First-principles data

[PBEsol] In3Ga2As4Sb (space group R3m), (11-20) surface, 8.5 Å film: surface energy per unit area = 0.46 J/m2
[HSE06] HfAuCuIn (space group F-43m), (110)-oriented surface, 4.6 Å thick layer (remark: doubtful: it includes the strain energy of another functional's geometry): surface energy per unit area = 1.18 J/m2